Simulation summary

Task: estimate the PBEsol result for Ti3Mo3Ge2Si [P-62m] (+2% uniaxial strain along [0001]) (remark: without LO-TO splitting).
Answer: highest zone-center phonon frequency 454 cm-1

Task: estimate the PBEsol result for Ag1 Al2 As1 Te2 [#119] (remark: without LO-TO splitting).
Answer: highest zone-center phonon frequency 358 cm-1